Calculated properties

With r²SCAN ΔSCF on r²SCAN+rVV10 geometries, we obtain for a C atom (bonded to O and Ru of the surface) of reacted CF (split into CO (with O from the slab, on Ru) and F (on Ru)) on Ru(0001), with a quarter layer of O in hcp hollows (2×2) (coverage 0.99 per nm²) (remark: not checked against measurements; other products may be lower) a C 1s binding energy shift relative to C bonded to 4 H in gas-phase CH$_{4}$, with the work function of the adsorbate-free surface added of -0.04 eV, a C 1s BE shift due to initial-state effects, relative to C with bonds to 4 H in CH$_{4}$ vapor, with the adsorbate-free surface's WF added of 4.10 eV and a screening contribution to the C 1s binding energy shift with respect to C bound to 4 H in gaseous CH$_{4}$, with the work function of the adsorbate-free surface added of -4.14 eV.

With r²SCAN ΔSCF on r²SCAN+rVV10 geometries, we obtain for a C atom (in C3H9Si; bonded to 3 H and Si; one of 3 alike) of the adsorbed product of the step N-H* + SiMe3(NMe2) → N-SiMe3* + HNMe2 on (101)-oriented α-cristobalite SiO$_{2}$ with 4.9 × 10¹⁴ surface NH$_{2}$ groups/cm² (coverage 0.61 per nm²) (remark: not checked against measurements; one of several forms of this termination; the surface is metastable, as it has a lower form; the product may have lower forms) a XPS chemical shift of C 1s with respect to C bonded to 3 H and one Si in gaseous (dimethylamino)trimethylsilane of -1.11 eV, a C 1s core-level shift in the initial-state approximation, referenced to C bonded to 3 H and Si in gaseous Me3SiNMe2 of -0.46 eV and a final-state component of the C 1s CLS vs C bonded to 3 H and Si in Me3SiNMe2(g) of -0.65 eV.

With PBEsol ΔSCF on r²SCAN+rVV10 geometries, we obtain for a C atom (in C4H10Al; bonded to 3 H and C; one of 2 alike) of the adsorbed product of the step O-H* + AlEt3 → O-AlEt2* + C2H6 on hydroxylated (-111) surface of monoclinic HfO$_{2}$ with 2.3 terminal and 2.3 bridging OH groups per nm² (coverage 0.76 per nm²) (remark: not checked against measurements; the product may have lower forms) a C 1s binding energy shift relative to C bonded to 3 H and C in gas-phase AlEt3 of -0.85 eV.

Calculations on a C atom (bonded to 3 H and N; one of 4 alike) of intact adsorbed W(NtBu)2(NMe2)2 on pristine (0001) facet of α-phase Al$_{2}$O$_{3}$ (coverage 0.73 per nm²) with r²SCAN ΔSCF on r²SCAN+rVV10 geometries (remark: not checked against measurements) yield a core-level C 1s binding-energy shift (relative to C bonded to 3 H and N in gaseous W(NtBu)2(NMe2)2) of -0.02 eV, an initial-state part of the C 1s shift (relative to C bonded to 3 H and N in gaseous W(NtBu)2(NMe2)2) of 0.88 eV and a final-state (screening) part of the C 1s shift (relative to C bonded to 3 H and N in gaseous W(NtBu)2(NMe2)2) of -0.90 eV.